RPBE run on F impurity at the Σ7 (321)[-111] symmetric tilt grain boundary of face-centered cubic Rh, one impurity atom per 0.81 nm² (remark: the same calculation in r2SCAN missed its lab check) finished: solute binding energy at the most stable site relative to a substitutional site in bulk Rh, negative if bound = -1.29 eV